Computed values

At the r2SCAN level, RbRhF5 (#74) shows a dNN(Rh–F) of 1.89 Å and a dNN(Rb–F) of 2.81 Å.
According to r2SCAN, Zr3Ir2Zn3 (#189) has a dNN(Zr–Ir) of 2.71 Å and a closest Zn–Zn contact distance of 2.74 Å.
At the r2SCAN level, CsHF3 (#14) shows a dNN(H–F) of 1.06 Å, a closest F–F contact distance of 1.51 Å and a dNN(Cs–F) of 2.97 Å.
At the r2SCAN level, Mn2BiTe (#187) shows a dNN(Mn–Te) of 2.88 Å and a dNN(Mn–Bi) of 2.94 Å.
According to r²SCAN+U, Cu3(PO4)F3 (#146) has a dNN(P–O) of 1.54 Å and a dNN(Cu–F) of 1.85 Å.
According to r2SCAN, ThRu4B4 (I41/acd) has a closest B–B contact distance of 1.81 Å, a dNN(Ru–B) of 2.14 Å and a dNN(Th–Ru) of 2.96 Å.
According to r²SCAN+rVV10, Tl2MnCr2Te6 (C2/m) has a dNN(Cr–Te) of 2.74 Å, a dNN(Mn–Te) of 2.75 Å and a dNN(Tl–Te) of 3.29 Å.
According to r2SCAN, RuCuZn2 (#225) has a dNN(Cu–Zn) of 2.56 Å and a dNN(Ru–Zn) of 2.56 Å.
According to r2SCAN, tetragonal gadolinium niobate has a dNN(Nb–O) of 1.87 Å and a dNN(Gd–O) of 2.38 Å.
At the r2SCAN level, CsBiGeO4 (#11) shows a dNN(Ge–O) of 1.72 Å, a dNN(Bi–O) of 2.17 Å and a dNN(Cs–O) of 3.05 Å.
According to r2SCAN, ScCrMnC2 (#12) has a dNN(Mn–C) of 1.92 Å, a dNN(Cr–C) of 2.00 Å and a dNN(Sc–C) of 2.35 Å.
At the r2SCAN level, EuPdTeO6 (#149) shows a dNN(Te–O) of 1.94 Å, a dNN(Pd–O) of 2.05 Å and a dNN(Eu–O) of 2.41 Å.